DFT results

Crystal; Symmetry; System; Theory; Remark; Result
C10H10I4N2Zn; P21/c, #14; -; CAM-B3LYP; -; calculated smallest direct gap 4.850 eV
Cs2Co2Si2O7; Pnn2, #34; -; PBE+U; -; formation energy -2.37 eV per atom
Ti3Pd2PtIn3; P-62m, #189; -; HISS; -; calculated band gap 0.00 eV
Ba3Sr3Pb2SbGe3; C2; -; HSE12s+SOC; -; density of states within about 0.4 eV of the Fermi level 0.452 states/eV per atom
Nb3In; Pm-3n, #223; +1% (001) biaxial strain; r2SCAN; -; "density 8.656 g/cm³; mean distance to the nearest neighbour 2.715 Å; shortest distance from In to its first shell of neighbours 2.960 Å; longest distance from In to its first shell of neighbours 2.987 Å; strain normal to the (001) plane -0.983 %"
Ba2ZnO3; Immm, #71; +2% strain along [100], no Poisson relaxation; GLLB-SC; -; calculated smallest direct gap 3.014 eV
C6H2Cl2Te4; P21/c, #14; -; HSE06+D3(BJ); doubtful; calculated band gap 0.55 eV
RuZn; Pm-3m, #221; -; PBEsol; -; "density 10.44 g/cm³; mean distance to the nearest neighbour 2.581 Å; lattice constant a 2.981 Å; mean distance from the Ru site to its 12 nearest neighbours 2.714 Å"
KFeO3; R-3; -; HSE06; -; volume 13.4 Å³ per atom
SiC7; Cm, #8; -; HSE06; -; calculated smallest direct gap 4.139 eV
Hf3RuCo2; P-3m1; -; PET-OMat-S (machine-learned potential); -; volume 16.3 Å³ per atom
anti-K2NiF4-type Ca4Bi2O; -; under uniaxial strain of +1% in the [100] direction; HSE06; -; volume 26.8 Å³ per atom